Simulation summary

Zr2Co2Sn (space group Cmmm) | r2SCAN meta-GGA | lowest zone-centre optic mode frequency (negative when imaginary) 89.73 1/cm
TaW3B4 (space group Pmm2) | PET-OMAD-S (machine-learned potential) | mean atomic volume 10 Å^3/atom
ZnPd5As (space group P4/mmm) | HSE06 hybrid DFT | theoretical E_gap 0.0 eV
ordered HgSn0.5Si0.5As2 (space group I-4), (001) biaxial strain, ε = -1% | r2SCAN meta-GGA | cell parameter a 5.964 Å | length of lattice vector c 11.71 Å | theoretical density 6.758 g/cm^3 | average nearest-neighbor distance ⟨d_NN⟩ 2.471 Å | min. Sn–1NN distance 2.625 Å | longest Sn–X distance (X = first-shell neighbor) 2.625 Å
Ba3Sr4O7 (space group Immm), under uniaxial strain of -3.6% in the [001] direction | rigid-ion Morse (force field) | strain energy 5.635 meV per atom | uniaxial stress (+ tensile, − compressive) -2.671 GPa
MgCd5Te6 (space group R3) | DFT (PBEsol) | theoretical direct band gap 0.945 eV
HfV3P2 (space group I4mm) | HSE12s | electronic density of states near the Fermi level (within about 0.2 eV) 0.466 states/eV per atom
Ti2WAl3 (space group Cmmm) | DFT (PBEsol) | compression modulus 143 GPa